First-principles data

r2SCAN on HSE06 geometries predicts that the lithium–gold complex (Li_i–Au_Si) in diamond cubic Si in Fd-3m (charge -1, spin 1/2, about C1 symmetry, nucleus: Li with 1 Au at 2.44 Å and 9 Si at 2.47 to 2.78 Å, part of the defect, 2.71 Å from the atom with the most spin) has a ⁷Li isotropic hyperfine coupling constant of -1.75 MHz, a lithium-7 axial hyperfine parameter (A∥ − a_iso)/2 of 0.51 MHz, a ⁷Li quadrupolar coupling constant C_Q of 0.14 MHz and an integrated spin magnetization in the atom's Voronoi volume of 0.015 electrons.
DFT (PBEsol) gives C substituting for Si at the coincidence interface of tetragonal MoSi2(110) with TiN(001) (one solute atom per 1.06 nm², matched at 6:12 surface cells, rotated by 1.7°, TiN strained by 2.7% and -3.8%) (remark: not checked against measurements; an idealized interface, with no sites tried inside the TiN) a min E_seg vs. substitutional solute in bulk MoSi2 (E_seg < 0: segregation favored) of -1.98 eV.